breaking of the Hf-O bond by HCl(aq) in hafnium silicate modeled as the cluster Hf(OH)3-OSi(OH)3, pathway with the new ligand coordinating to the metal first, 3 additional explicit waters, preformed etchant complex at 1 mol/L by ωB97M-V/SMD//B3LYP-D4 (remark: this method missed its lab check; the change with temperature is unreliable; the metal has fewer neighbors than in many solids, so may react far more easily than its film; the metal may hold too few waters; ωB97M-V's barriers on metals are below measured ones; forms with a further bridge, which can be much lower, were left out) → log10(k_Eyring/s⁻¹) per bond at 80 °C with 1 mol/L pre-associated etchant 2.4
silicon nitride wet-etch step in which water, aided by H3PO4, cleaves the Si-N bond of the model cluster Si(NH2)F2-N(SiH3)2 in aqueous solution, 3 additional explicit water molecules, 1 M etchant, associative mechanism by r²SCAN-D4/SMD//B3LYP-D4 (remark: this method missed its lab check; the change with temperature is unreliable; probably overstates the barrier, as another protonated group would leave first; another of the molecules may react from a side branch more easily; ωB97M-V's Si-N barriers are far below those from measured etch rates) → log10 of the per-bond transition state theory rate in s⁻¹ at 80 °C in 1 M etchant 6.6, log10 of the per-bond transition state theory rate in s⁻¹ at 160 °C in 1 M etchant 6.0
the aqueous cleavage of the Al-N bond of Al(OH)F(H2O)-NHAl(OH)2(H2O) (a cluster model of AlN) by water, 3 further explicit waters, in pure water, hydrolysis by LC-ωPBE-D3(BJ)/SMD//B3LYP-D4 (remark: this method missed its lab check; the change with temperature is unreliable; the metal has fewer neighbors than in many solids, so may react far more easily than its film; the metal may hold too few waters; ωB97M-V's barriers on metals are below measured ones; forms with a further bridge, which can be much lower, were left out) → decadic logarithm of the Eyring–Polanyi rate per bond in s⁻¹ at 80 °C in neat water 4.5, decadic logarithm of the Eyring–Polanyi rate per bond in s⁻¹ at 160 °C in neat water 4.8
F⁻-induced Ge-Si bond rupture with NH4⁺ present in the GeH2(OH)-SiH3 cluster model of SiGe in aqueous media, associative mechanism, 3 additional explicit waters, preformed etchant complex at 1 mol/L by PBE0-D3(BJ)/SMD//B3LYP-D4 (remark: this method missed its lab check; the change with temperature is unreliable; ωB97M-V's barriers for Ge and SiGe are far above those from measured etch rates) → log10(k_Eyring/s⁻¹) per bond at 80 °C with 1 mol/L pre-associated etchant -8.5
Si-Si bond scission by HF2⁻(aq) in Si(OSiH3)(SiH3)2-SiH3 (a molecular model of Si under native oxide), 3 additional explicit water molecules, 1 M etchant, associative mechanism by LC-ωPBE-D3(BJ)/SMD//B3LYP-D4 (remark: this method missed its lab check; the change with temperature is unreliable) → log10 of the per-bond transition state theory rate in s⁻¹ at 80 °C in 1 M etchant -3.1
combined attack of HF and H3O⁺ in water that cleaves the Sn–N bond of the oxidized tin nitride surface model SnF3-NHSn(OH)3, pathway with the new ligand coordinating to the metal first, 3 additional explicit waters, preformed etchant complex at 1 mol/L by PBE0-D3(BJ)/SMD//B3LYP-D4 (remark: this method missed its lab check; the change with temperature is unreliable; the metal has fewer neighbors than in many solids, so may react far more easily than its film; the metal may hold too few waters; ωB97M-V's barriers on metals are below measured ones; forms with a further bridge, which can be much lower, were left out) → log10(k_Eyring/s⁻¹) per bond at 80 °C with 1 mol/L pre-associated etchant -1.6
NH3-assisted aqueous reaction Si(NH2)2(OH)-OSiH3 + H2O (Si–O cleavage, Si oxynitride cluster model), 3 additional explicit water molecules, 1 M etchant, associative mechanism by ωB97M-V/C-PCM//B3LYP-D4 (remark: this method missed its lab check; the change with temperature is unreliable; probably overstates the barrier, as another protonated group would leave first) → log10 of the per-bond transition state theory rate in s⁻¹ at 80 °C in 1 M etchant 0.3
Cd–Se bond cleavage in Cd(OH)(H2O)2-SeH (a cluster model of CdSe) by HF in aqueous solution, 3 extra explicit H2O, [etchant] = 1 M, incoming ligand coordinates to the metal first by r²SCAN-D4/SMD//B3LYP-D4 (remark: this method missed its lab check; the change with temperature is unreliable; the metal has fewer neighbors than in many solids, so may react far more easily than its film; the metal may hold too few waters; ωB97M-V's barriers on metals are below measured ones) → log10 of the per-bond transition state theory rate in s⁻¹ at 80 °C in 1 M etchant 3.6
the aqueous cleavage of the Si-N bond of Si(OH)3-NHSi(OH)3 (a cluster model of silicon nitride) by H3PO4, 3 further explicit waters, etchant at 1 mol/L, associative path by ωB97M-V/C-PCM//B3LYP-D4 (remark: this method missed its lab check; ωB97M-V's Si-N barriers are far below those from measured etch rates) → log10 of the per-bond transition state theory rate in s⁻¹ at 25 °C in 1 M etchant 7.1
wet chemical oxidation of the Cd-Te bond in CdTe (cluster model Cd(OH)(H2O)2-TeH) by aqueous Br2, 3 additional explicit water molecules, 1 M etchant, stepwise oxidation by r²SCAN-D4/SMD//B3LYP-D4 (remark: this method missed its lab check; the change with temperature is unreliable; rough, as its top isn't a saddle; the metal has fewer neighbors than in many solids, so may react far more easily than its film; the metal may hold too few waters; ωB97M-V's barriers on metals are below measured ones) → log10 of the per-bond transition state theory rate in s⁻¹ at 80 °C in 1 M etchant 10.0
Si(NH2)2(OH)-NHSiH3 + H2O reaction in aqueous solution (Si–N cleavage, silicon nitride cluster model), 1 M etchant, no further explicit water, associative path by PBE0-D3(BJ)/SMD//B3LYP-D4 (remark: this method missed its lab check; the change with temperature is unreliable; probably overstates the barrier, as another protonated group would leave first; ωB97M-V's Si-N barriers are far below those from measured etch rates) → decadic logarithm of the Eyring–Polanyi rate per bond in s⁻¹ at 80 °C in neat water -1.3, decadic logarithm of the Eyring–Polanyi rate per bond in s⁻¹ at 160 °C in neat water 0.5
aqueous-phase reaction Si(OH)3-Si(GeH3)3 + HF2⁻ (Si–Si cleavage, SiGe cluster model), 3 additional explicit water molecules, 1 M etchant, associative mechanism by PBE0-D3(BJ)/SMD//B3LYP-D4 (remark: this method missed its lab check; the change with temperature is unreliable) → log10 of the per-bond transition state theory rate in s⁻¹ at 80 °C in 1 M etchant 3.1
the aqueous oxidation of the Ge-H bond of Ge(SiH3)(OH)2-H (a cluster model of SiGe) by H2O2, 3 further explicit waters, etchant at 1 mol/L, multistep oxidation by r²SCAN-D4/SMD//B3LYP-D4 (remark: this method missed its lab check; the change with temperature is unreliable; ωB97M-V's barriers for Ge and SiGe are far above those from measured etch rates) → log10 of the per-bond transition state theory rate in s⁻¹ at 80 °C in 1 M etchant -4.0
cleavage of the Si–O bond in Si(CH3)(OH)2-OSiH3, a molecular model of low-k organosilicate glass, by the F⁻ ion in water, 4 additional explicit water molecules, 1 M etchant, associative mechanism by LC-ωPBE-D3(BJ)/SMD//B3LYP-D4 (remark: this method missed its lab check; the change with temperature is unreliable) → log10 of the per-bond transition state theory rate in s⁻¹ at 80 °C in 1 M etchant 0.7
Sc–N bond cleavage in ScF2(H2O)-NHSc(OH)2(H2O) (a cluster model of ScN) by H3PO4 in aqueous solution, 3 extra explicit H2O, [etchant] = 1 M, incoming ligand coordinates to the metal first by r²SCAN-D4/SMD//B3LYP-D4 (remark: this method missed its lab check; the change with temperature is unreliable; the metal has fewer neighbors than in many solids, so may react far more easily than its film; the metal may hold too few waters; ωB97M-V's barriers on metals are below measured ones; forms with a further bridge, which can be much lower, were left out) → log10 of the per-bond transition state theory rate in s⁻¹ at 80 °C in 1 M etchant 4.9, log10 of the per-bond transition state theory rate in s⁻¹ at 160 °C in 1 M etchant 6.4
the aqueous cleavage of the Si-Si bond of Si(SiH3)3-SiH3 (a cluster model of silicon) by HF2⁻ with NH4⁺, 3 further explicit waters, etchant at 1 mol/L, its parts already together, direct path with no adduct by LC-ωPBE-D3(BJ)/SMD//B3LYP-D4 (remark: this method missed its lab check; the change with temperature is unreliable) → log10(k_Eyring/s⁻¹) per bond at 80 °C with 1 mol/L pre-associated etchant -11.2